Computed values

We ran optB88-vdW//r2SCAN+rVV10 on imidazole adsorbed on methylated amorphous SiO$_2$ as a model for SiOCH, with 2.8 Si–CH$_3$ nm⁻² and 1.4 OH nm⁻² (1.45 nm² cell) (remark: not checked against measurements; one patch of a glass that a learned potential made; the slab may have a lower form) and found that its molecular adsorption energy (negative if bound) is -1.20 eV.